First-principles data

DFT-r2SCAN run on Mg2CaBa3 (P4/mmm) finished: lattice constant a = 4.357 Å, lattice constant c = 14.63 Å, density = 2.993 g/cm³, mean distance to the nearest neighbour = 3.850 Å, shortest distance between two atoms = 3.761 Å
DFT-r2SCAN run on Cu3Mg2P (P63/mmc), P-site As, 1 in 6 finished: lattice constant a = 4.988 Å, lattice constant c = 7.779 Å, mean distance from the doped site to its 6 nearest neighbours = 2.503 Å, change in volume per atom = 0.996 %
DFT-r2SCAN run on Cu4Ga3AlO8 (P2/m), Pb substituting for Cu (site 1 of 2), 1 in 8 finished: lattice constant a = 5.099 Å, lattice constant b = 2.937 Å, lattice constant c = 11.71 Å, mean distance from the doped site to its 2 nearest neighbours = 2.230 Å, change in volume per atom = 3.019 %
DFT-r2SCAN run on IrO2 (P42/mnm), Ir-site vanadium, 1 in 8 finished: lattice constant a = 4.487 Å, lattice constant c = 3.137 Å, mean distance from the doped site to its 6 nearest neighbours = 1.941 Å, change in volume per atom = -0.802 %
DFT-r2SCAN run on Al5Ga2P7 (Imm2), Ga-site Ni, 1 in 4 finished: lattice constant a = 3.874 Å, lattice constant b = 26.98 Å, lattice constant c = 5.413 Å, mean distance from the doped site to its 4 nearest neighbours = 2.242 Å, change in volume per atom = -1.324 %
DFT-r2SCAN run on RhTa (P4/nmm), Ta-site Sn, 1 in 16 finished: lattice constant a = 3.274 Å, lattice constant c = 6.006 Å, mean distance from the doped site to its 14 nearest neighbours = 2.996 Å, change in volume per atom = 0.474 %
r²SCAN+rVV10 run on SnVMo2S8 (P3m1), Mo-site Sb (site 1 of 2), 1 in 6 finished: lattice constant a = 3.342 Å, lattice constant c = 24.43 Å, mean distance from the doped site to its 6 nearest neighbours = 2.625 Å, change in volume per atom = 3.135 %
r²SCAN+D3(BJ) run on V3WSe8 (Cm) finished: lattice constant a = 12.80 Å, lattice constant b = 3.317 Å, lattice constant c = 11.55 Å, density = 6.637 g/cm³, mean distance to the nearest neighbour = 2.486 Å, β of the conventional cell = 98.79 °
DFT-r2SCAN run on GaAu4La2Ge3 (P-4m2), Ga-site Si, 1 in 4 finished: lattice constant a = 4.458 Å, lattice constant c = 10.51 Å, mean distance from the doped site to its 4 nearest neighbours = 2.526 Å, change in volume per atom = -0.162 %
DFT-r2SCAN run on GaCaSrSi (Amm2) finished: lattice constant a = 4.153 Å, lattice constant b = 4.573 Å, lattice constant c = 11.50 Å
DFT-r2SCAN run on AlGa7Sb8 (Amm2), Ga-site Zn (site 3 of 4), 1 in 14 finished: lattice constant a = 8.726 Å, lattice constant b = 8.696 Å, lattice constant c = 12.16 Å, mean distance from the doped site to its 4 nearest neighbours = 2.615 Å, change in volume per atom = -0.373 %
DFT-r2SCAN run on ZrMg2O4 (I41/amd), Mg-site Na, 1 in 8 finished: lattice constant a = 6.152 Å, lattice constant c = 8.676 Å, mean distance from the doped site to its 6 nearest neighbours = 2.271 Å, change in volume per atom = 2.050 %
DFT-r2SCAN run on Mn4TaHf3 (P4/mmm) finished: lattice constant a = 3.125 Å, lattice constant c = 12.62 Å
DFT-r2SCAN run on Ga5CrTi6 (Immm) finished: lattice constant a = 3.979 Å, lattice constant b = 7.572 Å, lattice constant c = 12.11 Å, density = 6.263 g/cm³, mean distance to the nearest neighbour = 2.691 Å, shortest distance between two atoms = 2.628 Å
DFT-r2SCAN run on Co3SrGe2 (P6/mmm) finished: lattice constant a = 5.478 Å, lattice constant c = 3.523 Å
DFT-r2SCAN run on In7P4As3 (P1), Si substituting for P (site 4 of 4), 1 in 8 finished: lattice constant a = 4.244 Å, lattice constant b = 9.515 Å, lattice constant c = 10.37 Å, mean distance from the doped site to its 4 nearest neighbours = 2.566 Å, change in volume per atom = 0.541 %
DFT-PBEsol run on Co2TeO3Cl2, O-site N (site 2 of 2) in a sheet, 1 in 12 finished: lattice constant a = 4.904 Å, lattice constant b = 6.372 Å, height between the outermost atoms = 8.281 Å, mean distance from the doped site to its 3 nearest neighbours = 1.867 Å, change in area per atom = -0.879 %
DFT-r2SCAN run on AlGaZr4 (P4/mcc), Ga-site Pb, 1 in 4 finished: lattice constant a = 6.789 Å, lattice constant c = 5.497 Å, mean distance from the doped site to its 10 nearest neighbours = 2.952 Å, change in volume per atom = 2.069 %
DFT-r2SCAN run on Nb5Se4 (I4/m), Nb-site Pt (7-fold site), 1 in 15 finished: lattice constant a = 9.896 Å, lattice constant c = 3.505 Å, mean distance from the doped site to its 7 nearest neighbours = 2.795 Å, change in volume per atom = 0.622 %
DFT-r2SCAN run on CaZnIn5 (P4/mmm), Hf substituting for Ca, 1 in 4 finished: lattice constant a = 4.747 Å, lattice constant c = 7.548 Å, mean distance from the doped site to its 14 nearest neighbours = 3.335 Å, change in volume per atom = -2.386 %
DFT-r2SCAN run on AlGa2InP4 (I-4), P-site Si, 1 in 16 finished: lattice constant a = 5.562 Å, lattice constant c = 11.23 Å, mean distance from the doped site to its 4 nearest neighbours = 2.453 Å, change in volume per atom = 0.597 %
DFT-r2SCAN run on In5RhYb (P4/mmm), Yb-site Ta, 1 in 4 finished: lattice constant a = 4.592 Å, lattice constant c = 7.362 Å, mean distance from the doped site to its 12 nearest neighbours = 3.150 Å, change in volume per atom = -2.448 %
DFT-r2SCAN run on chalcopyrite CdGeP2 (I-42d), Cu substituting for Ge, 1 in 10 finished: lattice constant a = 5.731 Å, lattice constant c = 10.87 Å, mean distance from the doped site to its 4 nearest neighbours = 2.258 Å, change in volume per atom = -0.660 %
r²SCAN+D3(BJ) run on SnCdO2 (P21/m), Sn-site Sb (site 1 of 2), 1 in 8 finished: lattice constant a = 6.092 Å, lattice constant b = 5.655 Å, lattice constant c = 7.689 Å, mean distance from the doped site to its 4 nearest neighbours = 2.082 Å, change in volume per atom = 1.255 %